orthorhombic Zr3Ir2Cu in Cmmm by LDA => average DOS within approximately ±0.2 eV of the Fermi level 0.672 states/eV per atom